Task: estimate the transition-state theory on r2SCAN+rVV10 (no better than guessing on published processes) result for the initial uptake of tricarbonyl(cycloheptatriene)molybdenum with no inhibitor on bare Mo(110) versus AlN(0001), with NH2 on three in four of the top Al atoms and NH3 on the rest (precursor at 10 Pa) (remark: this method missed its lab check on sticking probabilities; first steps on ideal surfaces, not a film's selectivity; this approach missed its lab check on selectivity; uptake on Mo(110) may be too high).
Answer: log10 of the uptake selectivity for Mo(110) over AlN (ratio of rates) at 150 °C 18.3, log10 of the uptake selectivity for Mo(110) over AlN (ratio of rates) at 250 °C 15.8 and log10 of the uptake selectivity for Mo(110) over AlN (ratio of rates) at 350 °C 14.0